DFT results

(0001)-oriented D019 Mg3Sn surface, 10.4-Å-thick slab | DFT (PBE) (remark: doubtful) | N(E) within ~0.2 eV of EF 0.350 states/eV per atom
(11-20)-oriented RuIr surface (space group P-6m2, no. 187), 9.5-Å-thick slab | DFT (PBEsol) | work function φ 4.83 eV
wurtzite AlAs (space group P63mc), (10-10) surface, 3.4 Å film | DFT (LDA) | electron affinity 3.40 eV [lab value: AlAs (F-43m): electron affinity 3.5 eV (300 K)]
Mn2AuAl (space group Pmmm) | DFT (PBEsol) (remark: without LO-TO splitting) | ω_max(Γ) 304 cm^-1
(100)-oriented BaSrRuO4 surface (space group I4mm, no. 107), 3.9-Å-thick slab | DFT (PBEsol) | theoretical Eg 0.00 eV
Ca2Y2CAs2 (space group P-6m2, no. 187) | DFT (PBEsol) (remark: doubtful: the average over energy may be far from the value at the Fermi level itself, and can even change the other way) | N(E) within ~0.4 eV of EF 0.181 states/eV per atom
lead iodide (PbI2), thallium substitutional on lead (Tl_Pb) in a sheet, substitution level 1/12 | DFT (r2SCAN) | electron affinity 5.80 eV
(10-10)-oriented h-zirconium ruthenium phosphide surface, 5.6-Å-thick slab | DFT (PBEsol) | specific surface energy 2.59 J m⁻²
β-molybdenum diboride | DFT (PBEsol) | N(E) within ~0.4 eV of EF 0.293 states/eV per atom
ordered InTe0.5S0.5 (space group Pmn21, no. 31) | revTPSS | theoretical minimum direct band gap 1.203 eV
Mg2ZnSi3N6 (space group Cm, no. 8) | PBE+D3(BJ) | ε∞ (isotropic average) 5.102
Al4GeO8 (space group C2/m, no. 12), magnesium substitutional on aluminum (Mg_Al) (6-fold site), substitution level 1/8 | DFT (PBEsol) | ΔE_sub 3.25 eV
(110)-oriented ordered Hf0.5Zr0.5N surface (space group P4/mmm, no. 123), 9.1-Å-thick slab | DFT (PBE) | specific surface energy 1.47 J m⁻²
ordered Mg0.25Cd0.25Zn0.5O (space group R3m, no. 160), nitrogen substitutional on oxygen (N_O) (next to 4 Zn), doped with 25% nitrogen, biaxially strained by +0.75% in the ordered crystal's own (0001) plane | RPBE (remark: doubtful) | net spin magnetisation per cell 0.347 μB | largest single-site spin moment (m_max) 0.108 μB
Zn10S6Te3Se (space group P1) | Stillinger-Weber (force field) | bulk modulus 85 GPa
(100)-oriented β-AlGaO3 surface (space group C2/m, no. 12), 5.9-Å-thick slab | DFT (LDA) | IP 7.23 eV
NaTi2O4 (space group Fd-3m, no. 227) | AM05 | N(E) within ~0.4 eV of EF 0.331 states/eV per atom
berndtite (tin disulfide) (space group P-3m1, no. 164) | PBE0@PBE | theoretical Eg 2.75 eV [lab value: band gap 2.21 eV (CdI2 type, single crystal, 300 K, indirect, allowed transitions, optical absorption)]
Ca2N (space group R-3m), (11-20) surface, 8.9 Å film | DFT (LDA) (remark: doubtful: it includes the strain energy of another functional's geometry) | specific surface energy 0.94 J m⁻²
(010)-oriented ferroelectric orthorhombic hafnium oxide surface, 10.0-Å-thick slab | DFT (PBEsol) | IP 7.11 eV
(11-20)-oriented ordered Mg0.25Zn0.75S0.5Te0.5 surface (space group P3m1, no. 156), 4.2-Å-thick slab | DFT (PBE) | mean nearest-neighbor separation 2.407 angstrom | slab thickness d between the centres of the outermost atoms 2.864 angstrom | shortest interatomic contact 2.273 angstrom
ZnSn3O4 (space group I4mm, no. 107), two-dimensional crystal, 3-layer | DFT (LDA) | orientationally averaged effective hole mass (harmonic average) 0.969 mₑ
(11-20)-oriented ordered Ba0.5Ca0.5F2 surface (space group R-3m, no. 166), 6.2-Å-thick slab | DFT (PBEsol) | specific surface energy 0.43 J m⁻²
Zr2TiSnN4Cl4 (space group Fmm2, no. 42), two-dimensional crystal, 2-layer | hybrid DFT (HSE06) | theoretical Eg 2.43 eV
ordered Al0.5In0.5P0.25As0.75 (space group Amm2, no. 38) | PW91 | heat of formation -0.39 eV per atom
(001)-oriented scheelite-type lead tungstate surface, 8.9-Å-thick slab | DFT (PBEsol) | electron affinity 4.03 eV
(110)-oriented NiFe surface (space group P4/nmm, no. 129), 7.0-Å-thick slab | DFT (LDA) (remark: doubtful: it includes the strain energy of another functional's geometry) | specific surface energy 3.16 J m⁻²
NaLiSiH6 (space group F-43m, no. 216), neutral hydrogen vacancy (V_H), 36-atom simulation cell | DFT (LDA) (remark: doubtful: the moment doesn't fit the electron count, so bands are partly filled on this k-mesh) | net spin magnetisation per cell 0.726 μB | largest single-site spin moment (m_max) 0.024 μB
(11-20)-oriented trigonal magnesium bismuthide surface, 7.0-Å-thick slab | DFT (PBE) (remark: doubtful: the k-points may have missed a band edge, or a crossing of bands) | electron affinity 3.96 eV
Zr3Si3N8 (space group C2, no. 5) | PBE0@PBE | theoretical Eg 3.57 eV
L12 Ni3Fe (space group Pm-3m) | DFT (PBEsol) | heat of formation -0.08 eV per atom
hcp Cu (space group P63/mmc), (0001) surface, 16.6 Å film | DFT (PBEsol) | work function φ 4.94 eV [lab value: Cu (Fm-3m): work function 4.7 eV (photoelectric)]